| formula | space group | case | method | remark | net spin on the atom (in its Voronoi cell) [electrons] | net d spin on the atom (in its PAW sphere) [electrons] |
|---|---|---|---|---|---|---|
| monoclinic HfO2 | P21/c | N on O's site next to Ti on Hf's site, charge 0, spin 1/2, on the O site with 3 Hf at a mean 2.08 Å, about C1 symmetry, nucleus: Hf with 6 O at 2.04 to 2.24 Å and 1 N at 2.16 Å, 2.16 Å from the atom with the most spin | hybrid DFT (HSE06) | this charge is never the stable one | 0.004 | -0.001 |